{"compound": "YAgAl4Ge2", "space_group": "No. 166", "system": "(10-10) slab, thickness t = 4.9 Å", "method": "DFT-HSE06", "density of states within about 0.2 eV of the Fermi level [states/eV per atom]": 0.473}
{"compound": "W7Ag", "space_group": "No. 65", "system": "(100) slab, thickness t = 7.9 Å", "method": "rev-vdW-DF2", "density of states within about 0.2 eV of the Fermi level [states/eV per atom]": 0.762}
{"compound": "BaGa5", "space_group": "No. 191", "system": "(10-10) slab, thickness t = 7.9 Å", "method": "DFT-HSE06", "remark": "doubtful", "density of states within about 0.2 eV of the Fermi level [states/eV per atom]": 0.225}
{"compound": "CoPd", "space_group": "P-6m2", "system": "(11-20) surface, 5.3 Å film", "method": "DFT-r2SCAN", "density of states within about 0.2 eV of the Fermi level [states/eV per atom]": 0.785, "largest spin moment on one atom [μB]": 2.348}
{"compound": "RhCo3", "space_group": "No. 221", "method": "DFT-HSE06", "density of states within about 0.2 eV of the Fermi level [states/eV per atom]": 0.466, "spin polarisation near the Fermi level [%]": -60.73, "largest spin moment on one atom [μB]": 2.170}
{"compound": "Y2SiSe", "space_group": "No. 166", "system": "(11-20) slab, thickness t = 8.1 Å", "method": "DFT (LDA)", "density of states within about 0.2 eV of the Fermi level [states/eV per atom]": 0.467}
{"compound": "AuCu2Zn", "space_group": "No. 25", "system": "(110) slab, thickness t = 6.5 Å", "method": "DFT-HSE06", "remark": "doubtful", "density of states within about 0.2 eV of the Fermi level [states/eV per atom]": 0.296}
{"compound": "AgCuIn2Bi2", "space_group": "No. 22", "method": "DFT-PBEsol", "density of states within about 0.2 eV of the Fermi level [states/eV per atom]": 0.381}
{"compound": "Hf2Co2In", "system": "(100)-oriented film, ca. 7 Å thick, in the ordered crystal's own setting", "method": "DFT-HSE06", "density of states within about 0.2 eV of the Fermi level [states/eV per atom]": 0.502}
{"compound": "Co2PtPd", "space_group": "P4/mmm", "system": "(110) surface, 3.7 Å film", "method": "DFT-r2SCAN", "density of states within about 0.2 eV of the Fermi level [states/eV per atom]": 0.957, "spin polarisation near the Fermi level [%]": -63.83, "largest spin moment on one atom [μB]": 2.276}
{"compound": "Y2PtAg", "space_group": "P4/mmm", "system": "(110) surface, 5.0 Å film", "method": "DFT-r2SCAN", "remark": "doubtful", "density of states within about 0.2 eV of the Fermi level [states/eV per atom]": 0.871}
{"compound": "BaIrRhB2", "space_group": "I-4m2", "system": "(100) surface, 3.9 Å film", "method": "DFT (LDA)", "remark": "doubtful", "density of states within about 0.2 eV of the Fermi level [states/eV per atom]": 0.596}
{"compound": "Rh2PtIn", "space_group": "No. 139", "method": "HISS", "density of states within about 0.2 eV of the Fermi level [states/eV per atom]": 0.892, "mean Fermi velocity [10⁵ m/s]": 3.317}
{"compound": "TiRhZn", "space_group": "P-3m1", "system": "(11-20) surface, 4.3 Å film", "method": "DFT-r2SCAN", "remark": "doubtful: the average over energy may be far from the value at the Fermi level itself, and can even change the other way", "density of states within about 0.2 eV of the Fermi level [states/eV per atom]": 0.726}
{"compound": "potassium trifluoroargentate(II) (KAgF3)", "space_group": "No. 62", "system": "(100) slab, thickness t = 9.2 Å", "method": "AM05", "density of states within about 0.2 eV of the Fermi level [states/eV per atom]": 0.247}
{"compound": "ZrAsS", "space_group": "No. 71", "system": "(100) slab, thickness t = 5.4 Å", "method": "DFT-PBEsol", "remark": "doubtful", "density of states within about 0.2 eV of the Fermi level [states/eV per atom]": 0.303}
{"compound": "rhodium monoarsenide (RhAs)", "system": "(100)-oriented film, approx. thickness 11 Å, P instead of the outermost As", "method": "DFT (LDA)", "density of states within about 0.2 eV of the Fermi level [states/eV per atom]": 0.587}
{"compound": "nickel disilicide (NiSi2)", "system": "(311)-oriented film, slab thickness of about 15 Å", "method": "DFT-r2SCAN", "density of states within about 0.2 eV of the Fermi level [states/eV per atom]": 0.191}
{"compound": "CoCu6", "space_group": "No. 166", "method": "DFT-r2SCAN", "density of states within about 0.2 eV of the Fermi level [states/eV per atom]": 0.385, "spin polarisation near the Fermi level [%]": -26.19, "largest spin moment on one atom [μB]": 1.945}
{"compound": "Nb2W", "system": "(001)-oriented film, approx. thickness 10 Å, Mo instead of the outermost Nb", "method": "vdW-DF", "density of states within about 0.2 eV of the Fermi level [states/eV per atom]": 1.489}
{"compound": "TiCrN", "space_group": "P4/nmm", "system": "(100) surface, 7.3 Å film", "method": "DFT (LDA)", "density of states within about 0.2 eV of the Fermi level [states/eV per atom]": 0.890, "largest spin moment on one atom [μB]": 0.000}
{"compound": "L21 MnCu2Al", "system": "(110) slab, thickness t = 6.2 Å", "method": "DFT (LDA)", "density of states within about 0.2 eV of the Fermi level [states/eV per atom]": 0.502, "largest spin moment on one atom [μB]": 4.025}
{"compound": "HfCu4Zn4", "space_group": "No. 139", "system": "(110) slab, thickness t = 11.9 Å", "method": "rev-vdW-DF2", "density of states within about 0.2 eV of the Fermi level [states/eV per atom]": 0.439}
{"compound": "ZrTaC", "space_group": "C2/m", "method": "AM05", "density of states within about 0.2 eV of the Fermi level [states/eV per atom]": 0.710}